Simulation summary

Compound & Symmetry & Case & Theory & Remark & Result \\
\hline
ZrN (zirconium mononitride) & Fm$\bar{3}$m, cubic & antimony diffusion by exchange with a vacancy, on N's site, paired with a vacancy of N & PBEsol on r²SCAN geometries & not checked against measurements & solute–vacancy binding enthalpy at 0 K (positive when the pair is bound) 0.19 eV \\
clean amorphous Al$_{2}$O$_{3}$ & - & surface O atom (bonded to 2 Al, and to Si of the adsorbate; 0.1 Å above the adsorbate-free surface's top heavy atom) beside reacted SiH2Cl2 (split into ClH2Si (on O) and Cl (on Al)), coverage 0.90 per nm² & r²SCAN+rVV10 & one small patch, and a learned potential made the glass; other products may be lower & minimum O–Al bond length 1.83 Å; longest O–Al bond 1.98 Å; r(O_surf–Si_ads) 1.66 Å \\
MnCl$_{2}$(10$\bar{1}$4) surface & - & reaction Mn* + 2 Cl* + CH3COOH(g) → Mn vacancy + MnCl(CH3COO)(g) + HCl(g) at a top Mn atom (originally bonded to 5 Cl), 1.58 nm² cell & r²SCAN+rVV10 & this method missed its lab check on which materials etch & overall reaction energy, normalised to the number of atoms removed 2.97 eV \\
amorphous SiO$_{2}$ with a free OH coverage of 1.4 per nm² & - & reaction Si(SCH3)4* + 4 H* (on O) → Si vacancy holding 4 H + Si(SCH3)4(g) at a top Si atom (originally bonded to 4 O), 1.45 nm² cell & RPBE//r²SCAN+rVV10 & not checked against measurements; a state may be metastable; another Si also takes a fifth neighbour, which the equation doesn't show; one patch of a glass that a learned potential made; the site is in a strained three-membered ring; the surface is metastable, as it has a lower form & E$_{des}$(etch product) -0.24 eV \\
Al(CH$_{3}$)$_{2}$Cl* → Al(CH$_{3}$)$_{2}$* + Cl* on RuAl(100), Al-terminated, 1.9 PF$_{3}$ nm⁻² precoverage & - & 1.07 nm² cell & r²SCAN+rVV10//rev-vdW-DF2 & the same calculation in rev-vdW-DF2 missed its lab check on clean surfaces' barriers; an adsorbed state may be short-lived & forward activation barrier from the adsorbed reactant 0.53 eV \\
bare InAs(110) & - & Mo atom (in ClMoO2; bonded to 2 O and Cl, and to As of the surface) of the adsorbed product of the step MoO2Cl2 → MoO2Cl* + Cl*, coverage 0.64 per nm² & r²SCAN+rVV10 & the product may have lower forms & r(Mo-O) 1.72 Å; r(Mo-Cl) 2.24 Å; Mo(adsorbate)-As(surface) bond distance 2.45 Å; vertical offset Δz from the highest non-H atom of the pre-adsorption surface 1.1 Å \\
germanium-doped α-Ga$_{2}$O$_{3}$ (R-3c), 3.12% Ga-site substitution, 1.3×10²¹ cm⁻³ & - & periodic array of neutral dopants, at the undoped r2SCAN lattice, no spin-orbit coupling & LAK on r²SCAN geometries & the same calculation in HSE06 missed its lab check & E$_{F}$ relative to the VB edge 4.984 eV; conduction-electron optical mass m$_{opt}$ 0.439 m_e; plasma energy E$_{p}$ without background dielectric screening 2.02 eV \\
amorphous In-Ga-Zn oxide (In:Ga:Zn = 2:1:3) & - & O atom (bonded to 1 Ga and 2 Zn at 1.86 to 1.92 Å), defect-free, quenched sample 3 & LAK on r²SCAN geometries & such values missed their lab check; a learned potential made the glass & C_Q (e²qQ/h) of ¹⁷O 3.98 MHz \\
adsorbate-free Ru(0001) & - & O atom (bonded to H and C, and to Ru of the surface; donating an H bond to O) of intact adsorbed 2,2,6,6-tetramethyl-3,5-heptanedione (enol), coverage 0.63 per nm² & r²SCAN+rVV10 & - & r(O-H) 1.02 Å; r(O-C) 1.43 Å; O(adsorbate)-Ru(surface) bond distance 2.31 Å; H···O distance as donor D in D–H···O 1.51 Å; vertical offset Δz from the highest non-H atom of the pre-adsorption surface 2.2 Å \\
CH$_{3}$NC(CH$_{3}$)(O)NCH$_{2}$* → CH$_{3}$NC(CH$_{3}$)O* + CH$_{2}$N* on Co(0001) & - & - & r²SCAN+rVV10//rev-vdW-DF2 & the same calculation in rev-vdW-DF2 missed its lab check & forward activation barrier from the adsorbed reactant 0.49 eV \\
CuAu-type In$_{0.5}$Ga$_{0.5}$As & - & complex of a substitutional beryllium impurity at the gallium site and a hydrogen interstitial, In and Ga in alternate (001) planes (the real alloy is mostly random), charge 0, atom: Be with 3 As at 2.22 to 2.25 Å, part of the defect & PBEsol ΔSCF on r²SCAN geometries & such values missed their lab check, which had only other elements; one k-point can split like atoms by about 0.3 eV & ΔE$_{B}$(Be 1s) relative to Be_Ga (q = -1) 0.53 eV \\
gaseous Ti(vinyl)(NMe2)2 & - & name: bis(dimethylamido)(vinyl)titanium & ωB97M-V//ωB97X-D3(BJ) & not checked against measurements & AEA with rearrangement upon electron attachment 0.29 eV \\
ZrB$_{2}$ (zirconium diboride) & P6/mmm, hexagonal & scandium diffusion by exchange with a vacancy, on Zr's site, paired with a vacancy of Zr & RPBE on r²SCAN geometries & not checked against measurements; activation energies built on it missed their lab check & migration energy in the (001) plane 5.73 eV; upper bound on the migration barrier for three-dimensional diffusion 8.01 eV; energy of the highest solute–vacancy exchange transition state above the lowest-energy solute–vacancy pair 4.64 eV \\
amorphous indium gallium oxide with an atomic In:Ga ratio of 1:2 & - & In atom (bonded to 5 O at 2.10 to 2.26 Å), defect-free, quenched sample 6 & LAK on r²SCAN geometries & such values missed their lab check, which had only other elements; a learned potential made the glass; the sign means little, as η is near 1 & indium-115 quadrupolar coupling C_Q -221 MHz \\
added La atom in a-Ta$_{4}$N & - & relaxed from the largest voids, mean over sites & PBEsol on r²SCAN geometries & the same calculation in r2SCAN missed its lab check; a learned potential made the glass; single hops understate the barrier to diffusion & minimum single-hop barrier 3.27 eV; dissolution energy at the saddle point of the lowest-barrier hop, relative to bulk La 5.11 eV \\
SrZrO$_{3}$ in the perovskite structure with 1 H_i and 1 Zr-site Ga per 8 f.u. & - & lowest arrangement found, stress-free, space group P1, pseudocubic axes a ≤ b ≤ c & GGA-PBEsol & the same calculation in PBEsol on the r2SCAN+rVV10 structure missed its lab check & high-frequency dielectric constant along a 4.61; high-frequency dielectric constant along b 4.60; optical dielectric constant along the c axis 4.54 \\
gas-phase silylation WH2Cp2 + SiHCl3 → WH(SiCl3)Cp2 + H2 & - & - & ωB97X-D3(BJ) & - & entropy of reaction at 298 K and 1 bar -54.5 J/(mol K); ΔZPE_rxn -12.7 kJ mol⁻¹ \\
Pmc2₁ MgZnO$_{2}$ with an Sb-for-Mg substitution level of 3.12% (6.6×10²⁰ cm⁻³) & - & ordered alloy, periodic array of neutral dopants, at the undoped r2SCAN lattice, no spin-orbit coupling & LAK on r²SCAN geometries & not checked against measurements; one dopant per cell can't show mixed charge states & number of conduction-band electrons per donor 1 \\
gas-phase dissociation GeH3(hmds)⁺ → GeH3 + hmds⁺ (rearranged) & - & hmds: bis(trimethylsilyl)amido & ωB97M-V//ωB97X-D3(BJ) & not checked against measurements & dissociation energy (T = 0 K) 1.28 eV \\
gas-phase dissociative ionization e⁻ + GaH2(SMe) → GaH2 + SMe⁺ (rearranged) + 2 e⁻ & - & - & r²SCAN-D4//ωB97X-D3(BJ) & not checked against measurements & thermochemical onset at 0 K 11.45 eV \\
zinc blende Zn0.67Mg0.33O with Ga on 8.33% of the cation sites and compensating vacancies on 4.17% of the cation sites & - & stress-free, one quasi-random Zn26Mg16Ga4O48 cell & r²SCAN & not checked against measurements & total energy difference with respect to the wurtzite phase 34.9 meV per formula unit \\
non-polar orthorhombic (Pbcn) Hf0.5Zr0.5O2 with Sc on 12.5% of the cation sites and Mo on 6.25% of the cation sites & - & stress-free, one quasi-random Hf13Zr13Sc4Mo2O64 cell & r²SCAN & not checked against measurements & ΔE vs. Pca2_1 14.5 meV per formula unit \\
GaN (gallium(III) nitride) & - & substitutional lithium impurity at the gallium site, neutral, 2 unpaired electrons, averaged over directions & HSE06 (partly with r²SCAN force constants) + T-matrix and Boltzmann transport & the same calculation in r2SCAN missed its lab check; leaves out scattering by the defect's spin or reorientation; the change in the bonds probably reaches beyond the atoms calculated; from a small supercell, whose images affect the defect strongly; rough, as its distortion may be an artifact of one k-point & phonon thermal conductivity at 300 K and a defect density of 1 × 10¹⁷ cm⁻³ 238 W/m·K; phonon thermal conductivity at 300 K and a defect density of 1 × 10¹⁸ cm⁻³ 232 W/m·K; lattice thermal conductivity (LTC) with 1 × 10^19 defects/cm^3 at T = 300 K 190 W/m·K; phononic thermal conductivity at 300 K with 1 × 10²⁰ defects per cubic centimeter 90.3 W/m·K \\
gaseous Ag(MeCp) & - & name: (methylcyclopentadienyl)silver & r²SCAN-D4//ωB97X-D3(BJ) & not checked against measurements & IE_ad 6.85 eV \\